the gas-phase dissociative ionization e⁻ + MoSCl3 → MoCl3⁺ + S + 2 e⁻ was studied in r2SCAN-D4//ωB97X-D3(BJ) (remark: not checked against measurements), where its Eth (thermochemical, 0 K) equals 13.10 eV.
Within PBE0-D3(BJ)//ωB97X-D3(BJ), the gas-phase dissociative ionization e⁻ + SeCl3 → SeCl2 + Cl⁺ + 2 e⁻ (remark: not checked against measurements) is found to have an Eth (thermochemical, 0 K) of 14.26 eV.
Within CCSD(T)//ωB97X-D3(BJ), the gas-phase dissociative electron attachment e⁻ + SnMe3(SiH3) → SnMe3⁻ + SiH3 (remark: not checked against measurements) is found to have an Eth (thermochemical, 0 K) of 1.26 eV.
the polar dissociation of an isolated NH3 molecule to NH2⁺ and H⁻ by electron impact was studied in PBE0-D3(BJ)//ωB97X-D3(BJ) (remark: not checked against measurements), where its Eth (thermochemical, 0 K) equals 14.92 eV.
Within ωB97M-V//ωB97X-D3(BJ), the gas-phase EI fragmentation TaF4(NH2) + e⁻ → [TaF3(NH2)]⁺ + F + 2e⁻ (remark: not checked against measurements) is found to have an Eth (thermochemical, 0 K) of 13.02 eV.
Within B2GP-PLYP-D3(BJ)//ωB97X-D3(BJ), the gas-phase ion-pair formation e⁻ + TaCl4(OAc) → TaCl3(OAc)⁺ + Cl⁻ + e⁻ (remark: not checked against measurements) is found to have an Eth (thermochemical, 0 K) of 7.07 eV.
the gas-phase dissociative ionization e⁻ + HfF4(NMe3) → HfF4 + NMe3⁺ + 2 e⁻ was studied in B2GP-PLYP-D3(BJ)//ωB97X-D3(BJ) (remark: not checked against measurements), where its Eth (thermochemical, 0 K) equals 9.03 eV.
the gas-phase ion-pair formation e⁻ + InCl2(OMe) → InCl(OMe)⁺ + Cl⁻ + e⁻ was studied in B2GP-PLYP-D3(BJ)//ωB97X-D3(BJ) (remark: not checked against measurements), where its Eth (thermochemical, 0 K) equals 7.89 eV.
Within ωB97M-V//ωB97X-D3(BJ), the gas-phase dissociative ionization e⁻ + InCl2(dmae) → InCl2⁺ + dmae + 2 e⁻ (dmae: 2-dimethylaminoethoxo) (remark: not checked against measurements) is found to have an Eth (thermochemical, 0 K) of 12.11 eV.
Within ωB97M-V//ωB97X-D3(BJ), the gas-phase dissociative electron attachment e⁻ + Si(vinyl)F → Si(vinyl)⁻ + F (remark: not checked against measurements) is found to have an Eth (thermochemical, 0 K) of 5.37 eV.
the gas-phase ion-pair process e⁻ + Y(NH2)2 → Y(NH2)⁺ + NH2⁻ + e⁻ was studied in CCSD(T)//ωB97X-D3(BJ) (remark: not checked against measurements), where its Eth (thermochemical, 0 K) equals 9.00 eV.
the gas-phase dissociative ionization e⁻ + Te(vinyl)Cl → Te(vinyl) + Cl⁺ + 2 e⁻ was studied in ωB97M-V//ωB97X-D3(BJ) (remark: not checked against measurements), where its Eth (thermochemical, 0 K) equals 15.56 eV.
Within B2GP-PLYP-D3(BJ)//ωB97X-D3(BJ), the gas-phase dissociative electron attachment e⁻ + AlHEt2 → AlHEt⁻ + C2H5 (remark: not checked against measurements) is found to have an Eth (thermochemical, 0 K) of 2.29 eV.
Within r2SCAN-D4//ωB97X-D3(BJ), the gas-phase dissociative electron attachment e⁻ + RhCp(CO)(SMe2) → RhCp(CO)⁻ + Me2S (remark: not checked against measurements) is found to have an Eth (thermochemical, 0 K) of 0.26 eV.
Within B2GP-PLYP-D3(BJ)//ωB97X-D3(BJ), the gas-phase dissociative ionization e⁻ + SiH2(NMe2) → SiH(NMe2) + H⁺ + 2 e⁻ (remark: not checked against measurements) is found to have an Eth (thermochemical, 0 K) of 15.71 eV.
the gas-phase dissociative electron attachment e⁻ + HfI(NMe2) → HfI + NMe2⁻ was studied in r2SCAN-D4//ωB97X-D3(BJ) (remark: not checked against measurements), where its Eth (thermochemical, 0 K) equals 3.74 eV.
Within PBE0-D3(BJ)//ωB97X-D3(BJ), the gas-phase dissociative ionization e⁻ + InH3(PMe3) → InH2(PMe3)⁺ + H + 2 e⁻ (remark: not checked against measurements) is found to have an Eth (thermochemical, 0 K) of 8.22 eV.
the gas-phase dissociative electron attachment e⁻ + AlH(NH3) → AlH⁻ + NH3 was studied in r2SCAN-D4//ωB97X-D3(BJ) (remark: not checked against measurements), where its Eth (thermochemical, 0 K) equals 0.18 eV.
Within r2SCAN-D4//ωB97X-D3(BJ), the polar dissociation of an isolated CClBr3 molecule to CClBr2⁺ and Br⁻ by electron impact (remark: not checked against measurements) is found to have an Eth (thermochemical, 0 K) of 6.63 eV.
the gas-phase dissociative ionization e⁻ + Me2NNH2 → (CH3)2NNH⁺ + H + 2 e⁻ (parent molecule: 1,1-dimethylhydrazine) was studied in CCSD(T)//ωB97X-D3(BJ), where its Eth (thermochemical, 0 K) equals 9.86 eV.
the gas-phase dissociative ionization e⁻ + Zn(OSiH3) → Zn + SiH3O⁺ (rearranged) + 2 e⁻ was studied in B2GP-PLYP-D3(BJ)//ωB97X-D3(BJ) (remark: not checked against measurements), where its Eth (thermochemical, 0 K) equals 8.27 eV.
the gas-phase dissociative electron attachment e⁻ + AgCl(PH3) → AgCl⁻ + PH3 was studied in r2SCAN-D4//ωB97X-D3(BJ) (remark: not checked against measurements), where its Eth (thermochemical, 0 K) equals -0.16 eV.
Within r2SCAN-D4//ωB97X-D3(BJ), the gas-phase dissociative ionization e⁻ + HfMe3 → HfMe2 + CH3⁺ + 2 e⁻ (remark: not checked against measurements; the spin-orbit correction may lower a closed shell slightly too much) is found to have an Eth (thermochemical, 0 K) of 13.26 eV.
Within B2GP-PLYP-D3(BJ)//ωB97X-D3(BJ), the gas-phase dissociative electron attachment e⁻ + Sn(hmds)2 → Sn(hmds)⁻ + hmds (hmds: bis(trimethylsilyl)amido) (remark: not checked against measurements) is found to have an Eth (thermochemical, 0 K) of 2.48 eV.